Simulation summary

Calculations on Hf6ON2 (No. 162) with Eliashberg theory (on r2SCAN's linear response, with PBEsol's spin-orbit correction) yield a γ (r2SCAN, with SOC correction if any) of 22.45 mJ/(mol K²), an anisotropic Eliashberg Tc with the r2SCAN functional (incl. SOC correction, if any) of 4.2 K, an electron-phonon mass enhancement parameter λ of 0.63, a r2SCAN-based isotropic Migdal–Eliashberg critical temperature corrected for spin-orbit interaction where applicable of 3.7 K, a spread of the SC gap Δ(k) over the FS (r2SCAN, incl. any SOC correction) of 44 % and a clean-limit London penetration depth (r2SCAN, with any spin-orbit correction) of 108 nm.

With derived from AMSET without the carriers' screening of phonons (r2SCAN's bands fitted to HSE06's, with spin-orbit coupling), and from the phonons' Boltzmann equation (r2SCAN+rVV10), we obtain for Al2GaSb3 (No. 9) a ZT_max (p-type, T = 600 K, κ_ph scaled from 300 K) of 0.11.

With Boltzmann equation in r2SCAN, we obtain for Rb2TlGaSn4 (Cc) (temperature: 300) an isotropic average of the lattice thermal conductivity tensor at 300 K (Boltzmann transport, r2SCAN meta-GGA) of 0.54 W/mK, a smallest principal value of the lattice thermal conductivity tensor at 300 K from the Boltzmann transport equation with r²SCAN of 0.51 W/mK, a κ_L,max/κ_L,min at 300 K (r2SCAN, BTE) of 1.13, a mean relative phonon linewidth at 300 K (BTE, r2SCAN) of 3.50 % and a coherence fraction κ_C/(κ_P + κ_C) at 300 K from r2SCAN BTE calculations of 23.34 %.

With HSE06, we obtain for AuInSnTe4 (I-4) a calculated direct band gap of 0.87 eV.

With HSE06, we obtain for Zr7TiNb8O24N8 (P1) a static dielectric constant ε_0 of 33.0.

Calculations on Hf7CeO16 (No. 111) with r2SCAN yield an E_form of -3.72 eV per atom.

Calculations on Ti5B4C3 (No. 164) with phonons alone in r2SCAN, at 300 K yield a r2SCAN electron mean free path at 300 K of 20.8 nm.

With r2SCAN's bands fitted to HSE06's (with spin-orbit coupling), we obtain for Cu3TaPo4 (No. 215) (temperature: 900, bands: hse06, carriers: electrons, doping: 19) a SOC-included HSE06 gap of the input bands of 1.08 eV.